## Sc4Ru7SiAs5 (space group P4/nmm)
r²SCAN results
energy of formation: -0.86 eV/atom

## Mn2CrLi4P3 (space group No. 11)
r²SCAN results
density: 3.11 g/cm³
energy above competing phases: 32 meV/atom
cohesive energy: 3.32 eV/atom